Calculated properties

Cu2BaSiTe4 (space group P3_121, #152)
functional: r²SCAN+rVV10
net magnetic moment: 0.00 μB per atom

SnIn3MgYN6 (space group P2_1, #4)
functional: r2SCAN meta-GGA
bulk modulus: 132 GPa